First-principles data

| crystal | symmetry | theory | linear dichroism of the Li K edge [Mb] | depth of the Li K edge's first peak under the conduction band by the Bethe-Salpeter equation [eV] |
|---|---|---|---|---|
| F2HLi | R-3m | BSE on r²SCAN | 8.45 | 1.1 |